Calculated properties

With DLPNO-CCSD(T)/CBS//B3LYP-D4 plus ωB97M-V/SMD solvation, we obtain for the Si(SiH$_3$)$_2$(OH)-H cluster (silicon model) with its Si-H bond oxidized by H$_2$O$_2$ and F⁻ in aqueous solution (3 further explicit waters, etchant at 1 mol/L, its parts already together, an alternative to the lowest path found, multistep oxidation) (remark: this method missed its lab check) a free energy of activation ΔG$_{act}$ (25 °C, max. rise from reactants or any prior minimum) of 92.4 kJ mol⁻¹.

Calculations on the aqueous cleavage of the Sn-O bond of Sn(OH)3-OSn(OH)3 (a cluster model of SnO2) by HF2⁻ (4 further explicit waters, etchant at 1 mol/L, a path on which the metal first binds the new group) with ωB97M-V/SMD//B3LYP-D4 (remark: this method missed its lab check; the metal has fewer neighbors than in many solids, so may react far more easily than its film; the metal may hold too few waters; ωB97M-V's barriers on metals are below measured ones; forms with a further bridge, which can be much lower, were left out) yield a free energy of activation ΔG$_{act}$ (25 °C, max. rise from reactants or any prior minimum) of 52.1 kJ mol⁻¹ and a log10(k$_{Eyring}$/s⁻¹) per bond at 25 °C with 1 mol/L etchant of 3.7.

With PBE0-D3(BJ)/SMD//B3LYP-D4, we obtain for the reaction of OH⁻ with SiF$_3$-C$_2$H$_5$ in water that breaks the Si-C bond (cluster model of an as-made or post-plasma low-k film) (3 further explicit waters, etchant at 1 mol/L, an alternative to the lowest path found, associative path) (remark: this method missed its lab check) a free energy of activation ΔG$_{act}$ (25 °C, max. rise from reactants or any prior minimum) of 142.2 kJ mol⁻¹.

With ωB97M-V/SMD//B3LYP-D4, we obtain for Si-O scission by HOAc (aqueous, SiO$_2$ modeled as the cluster SiF$_3$-OSi(OH)$_3$) (3 further explicit waters, etchant at 1 mol/L, associative path) (remark: this method missed its lab check) a free energy of activation ΔG$_{act}$ (25 °C, max. rise from reactants or any prior minimum) of 48.8 kJ mol⁻¹, a log10(k$_{Eyring}$/s⁻¹) per bond at 25 °C with 1 mol/L etchant of 4.2 and a log_10 of the second-order transition-state theory rate constant per bond in M⁻¹ s⁻¹ (25 °C, dilute limit) of 4.2.

Calculations on the aqueous oxidation of the Si-Si bond of SiF3-SiH3 (a cluster model of silicon) by ClO⁻ (3 further explicit waters, etchant at 1 mol/L, a second alternative to the lowest path found, multistep oxidation) with r2SCAN-D4/SMD//B3LYP-D4 (remark: this method missed its lab check; rough, as a constrained structure stands in for a saddle; only the oxidant's O transfer was searched, and its Cl transfer may be much faster) yield a free energy of activation ΔG$_{act}$ (25 °C, max. rise from reactants or any prior minimum) of 61.7 kJ mol⁻¹.

Calculations on the wet-etch reaction in which aqueous F⁻ breaks the Si-Si bond of silicon modeled as a SiH$_2$(SiH$_3$)-SiH$_3$ cluster (2 further explicit waters, etchant at 1 mol/L, associative path) with r2SCAN-D4/SMD//B3LYP-D4 (remark: this method missed its lab check; rough, as its top isn't a saddle) yield a free energy of activation ΔG$_{act}$ (25 °C, max. rise from reactants or any prior minimum) of 90.2 kJ mol⁻¹ and a log10(k$_{Eyring}$/s⁻¹) per bond at 25 °C with 1 mol/L etchant of -3.0.

With r2SCAN-D4/SMD//B3LYP-D4, we obtain for the cleavage of the Hf–O bond by aqueous F⁻ in the Hf(OH)$_3$-OHf(OH)$_3$ cluster model of HfO$_2$ (3 further explicit waters, etchant at 1 mol/L, a path on which the metal first binds the new group) (remark: this method missed its lab check; the metal has fewer neighbors than in many solids, so may react far more easily than its film; the metal may hold too few waters; ωB97M-V's barriers on metals are below measured ones; forms with a further bridge, which can be much lower, were left out) a free energy of activation ΔG$_{act}$ (25 °C, max. rise from reactants or any prior minimum) of 53.7 kJ mol⁻¹ and a log10(k$_{Eyring}$/s⁻¹) per bond at 25 °C with 1 mol/L etchant of 3.4.

With PBE0-D3(BJ)/SMD//B3LYP-D4, we obtain for the combined attack of HF and H$_3$O⁺ on a MoO$_2$(OH)-OMoO$_2$OH cluster representing MoO$_3$ with Mo–O bond rupture in aqueous medium (3 further explicit waters, etchant at 1 mol/L, its parts already together, an alternative to the lowest path found, a path on which the metal first binds the new group) (remark: this method missed its lab check; the metal has fewer neighbors than in many solids, so may react far more easily than its film; the metal may hold too few waters; ωB97M-V's barriers on metals are below measured ones; forms with a further bridge, which can be much lower, were left out) a free energy of activation ΔG$_{act}$ (25 °C, max. rise from reactants or any prior minimum) of 43.4 kJ mol⁻¹.